crystal, case, functional, remark, average Born effective charge of K along the a axis [e], mean Born charge of potassium in the b direction [e], Born effective charge along c averaged over all K ions [e], average Born effective charge of Ta along the a axis [e], mean Born charge of tantalum in the b direction [e], Born effective charge along c averaged over all Ta ions [e]
KTaO3 in its perovskite form, "(001)-oriented film under -3% biaxial strain, space group P4mm, pseudocubic setting with a ≤ b", PBEsol on r2SCAN+rVV10 geometries, not checked against measurements; functionals give different space groups, 1.16, 1.16, 1.18, 8.37, 8.37, 6.51